Computed values

We ran r2SCAN+rVV10 on AtBrGe in P3m1, #156 and found that its d_NN(Ge–Br) is 2.86 angstrom and its d_NN(Ge–At) is 3.04 angstrom.
We ran r²SCAN on CoIr3Yb2 in R-3m, #166 and found that its d_NN(Co–Ir) is 2.57 angstrom and its d_NN(Yb–Ir) is 2.99 angstrom.
When Al2Au10Ba in Fmmm, #69 is calculated with r²SCAN, the d_NN(Au–Al) is 2.66 angstrom, the distance between nearest gold atoms is 2.75 angstrom and the d_NN(Ba–Au) is 3.27 angstrom.
We ran r2SCAN+rVV10 on KNaCuBr4 in P-1 and found that its d_NN(Cu–Br) is 2.34 angstrom, its d_NN(Na–Br) is 2.90 angstrom and its d_NN(K–Br) is 3.18 angstrom.
We ran r2SCAN+rVV10 on AcAsS3 in Pna2_1, #33 and found that its d_NN(As–S) is 2.27 angstrom and its d_NN(Ac–S) is 2.99 angstrom.
When Al4Ge2LaPt in R-3m, #166 is calculated with r²SCAN, the d_NN(Pt–Al) is 2.52 angstrom, the d_NN(Al–Ge) is 2.60 angstrom and the d_NN(La–Ge) is 3.09 angstrom.
We ran r²SCAN on CaNb10O18 in Pc, #7 and found that its d_NN(Nb–O) is 1.93 angstrom and its d_NN(Ca–O) is 2.45 angstrom.
When AlCl4Tl in Pnma, #62 is calculated with r2SCAN+rVV10, the d_NN(Al–Cl) is 2.14 angstrom and the d_NN(Tl–Cl) is 3.27 angstrom.
When CoCuNi in P3m1, #156 is calculated with r²SCAN, the d_NN(Co–Ni) is 2.46 angstrom and the distance between nearest copper atoms is 2.48 angstrom.
When Fe2Pt in C2/m, #12 is calculated with r²SCAN, the d_NN(Fe–Pt) is 2.62 angstrom.
When LiPbS4U in Imma, #74 is calculated with r²SCAN, the d_NN(Li–S) is 2.55 angstrom, the d_NN(U–S) is 2.55 angstrom and the d_NN(Pb–S) is 2.83 angstrom.
When perovskite H3PdSr is calculated with r²SCAN, the d_NN(Pd–H) is 1.91 angstrom and the d_NN(Sr–H) is 2.70 angstrom.